Computed values

Compound, Functional, Remark, Bond cleavage energy at 0 K [eV]
gas-phase diatomic NBr dissociating to N + Br, CCSD(T)//ωB97X-D3(BJ), not checked against measurements, 2.02